Calculated properties

PtZn3 [P-6m2] by HSE (remark: doubtful: it includes the strain energy of another functional's geometry) => ΔE_f -0.26 eV per atom
Cu3Au-type Ir₃Ti, +2% biaxial strain in the (111) plane by MACE-MPA-0 (machine-learned potential) (remark: without LO-TO splitting) => maximum zone-center phonon frequency (no LO-TO splitting) 180 cm-1
Sn4Se3Te [R-3m], -0.75% biaxial strain in the (0001) plane by GGA-PBEsol => lowest optical phonon frequency at Γ (imaginary shown as negative) 35.43 cm-1
Sn₂Mg₂Se₃Te [Cm, No. 8], -1% biaxial strain in the (100) plane by r²SCAN => longest Sn–neighbour distance in the first coordination sphere 3.125 angstrom, lattice strain perpendicular to the (100) planes 0.755 %
GaZnLa₂ [Pmm2, No. 25] by GGA-PBEsol => lowest optical phonon frequency at Γ (imaginary shown as negative) 43.10 cm-1
ZnS [P3m1, No. 156] by r²SCAN => a 3.808 angstrom, unit-cell parameter c 24.94 angstrom, density ρ 4.133 g/cm3, average nearest-neighbour interatomic distance 2.333 angstrom, smallest first-neighbour distance of sulfur 2.332 angstrom, longest S–neighbour distance in the first coordination sphere 2.338 angstrom; vs measured: ZnS (wurtzite, P63mc): density = 4.087 g/cm³ (298 K, artificial, 0.15% Fe total impurity)
Cs2Na2HgAs2 [R-3m] by HSE => calculated bandgap 1.25 eV
anti-rutile Ti₂N by r²SCAN => a 4.935 angstrom, unit-cell parameter c 3.023 angstrom, density ρ 4.950 g/cm3, average nearest-neighbour interatomic distance 2.072 angstrom; vs measured: a = 4.945, c = 3.034 Å (rutile), density = 4.91 g/cm³ (X-ray density)
PdCa₃Ba [Pm-3m, No. 221] by PET-OMAD-S (machine-learned potential) => Voigt–Reuss–Hill shear modulus 12.71 GPa, VRH Young's modulus 32.73 GPa, elastic constant C11 48.28 GPa, elastic constant C12 14.30 GPa, elastic constant C44 10.45 GPa, polycrystalline Poisson's ratio ν (Hill average) 0.287
ZrNi2Hg3 [P6/mmm] by N12 => mean atomic volume 18.4 Å^3/atom
Ga₃In₂BP₆ [Pmm2, No. 25] by PBE0+SOC => mean atomic volume 20.3 Å^3/atom
Cr₃Si [Fm-3m, No. 225], +0.8% uniaxial strain along [001] by r²SCAN (remark: doubtful) => density ρ 6.315 g/cm3, average nearest-neighbour interatomic distance 2.505 angstrom, smallest first-neighbour distance of silicon 2.505 angstrom, longest Si–neighbour distance in the first coordination sphere 2.505 angstrom, average Poisson strain -0.203 %; vs measured: unstrained Cr3Si (A15, Pm-3n): density = 6430 kg/m³